Computed values

| Formula | Case | Theory | Remark | E_seg vs. substitutional solute in bulk Ru (E_seg < 0: segregation favored) [eV] |
|---|---|---|---|---|
| Ta at the (10-13)[1-210] symmetric tilt grain boundary in hcp Ru | substituting for Ru 2.6 Å from the boundary plane, one solute atom per 0.67 nm² | r²SCAN | this method missed its lab check | 0.06 |